DFT results

Calculations on the band of the Si-O stretch of O bonded to Al and Si (mixed with the Al-O stretch of O bonded to Al and Si; one mode per cell) at the reacting site after the step O-SiMe3* + Al2Me6 → O-Al2Me5* + SiMe4 (earlier: SiMe3(NMe2) binds at O-H and loses NMe2 as HNMe2) on OH-terminated α-cristobalite SiO₂(101) with 4.9 single Si-OH groups per nm² (1.6 nm² supercell) with r2SCAN+rVV10 (remark: such values missed their lab check in r2SCAN+rVV10; the product may have lower forms) yield a harm. freq. of 1101 1/cm and a vibrational wavenumber in the harmonic approximation with hydrogen exchanged for deuterium of 1100 1/cm.